First-principles data

We ran HSE06 hybrid DFT on Mg2Zn3S4Se [Imm2] and found that its computed smallest direct gap is 3.387 eV.

We ran RS-DDH on Li₂In₂SiS₆ [Cc] and found that its computed smallest direct gap is 3.789 eV. In experiments on it, the band gap is 3.61 eV.

When Zn4SSe3 [Pmn21] is calculated with MS0, the computed smallest direct gap is 2.043 eV.

When LiZn₂AlSe₄ [I4̄] is calculated with r²SCAN+D3(BJ), the computed smallest direct gap is 2.677 eV.